Computed values

According to PBEsol, a (110)-oriented surface of ordered FrBr0.4I0.6 (#12) (5.1 Å thin film) has an ionization energy of 5.37 eV.